DFT results

1. substitutional S on the Al site at the Σ3 (111)[11̄0] symmetric tilt grain boundary of CsCl-type RhAl, substitutional at the most compressed Al site, one solute per 0.61 nm²: DFT-r2SCAN (remark: not checked against measurements) segregation energy from a substitutional site in bulk RhAl (negative if bound) -0.79 eV